[HSE06] Bi₃SbSe₃Te₃ [Pm], atomically thin sheet, 1 ML: electron affinity (EA) = 4.63 eV